Within r2SCAN with a full core hole, an O atom (neighbours Ga at 1.91 Å (which has 4 O), Ga at 1.92 Å (4 O), Ga at 1.97 Å (5 O), Zn at 2.06 Å (6 O)) in InGaZnO4 in the amorphous phase (pristine structure from quench run 2, 1 eV line broadening, absolute energy scale set by the measured peak of ZnO) (remark: such values missed their lab check; a learned potential made the glass) is found to have an O K-edge onset energy (σ = 0.25 Mb) of 532.95 eV, a spectral centroid Ec of the oxygen K-edge absorption in the range 528 to 548 eV of 539.24 eV, an energy position of peak 1 of 2 in the O K-edge X-ray absorption near-edge structure of 534.8 eV and an O K-edge photoabsorption peak location (no. 2 of 2) of 540.0 eV.